Computed values

PBEsol on HSE06 geometries run on wurtzite gallium nitride, Zn atom occupying a Ga lattice site, charge 0, spin 1/2, about Cs symmetry, nucleus: Zn with 4 N at 1.98 to 2.15 Å, part of the defect, 2.15 Å from the atom with the most spin finished: quadrupole coupling eQVzz/h of ⁶⁷Zn = 27.9 MHz, net spin on the atom (in its Voronoi cell) = 0.032 electrons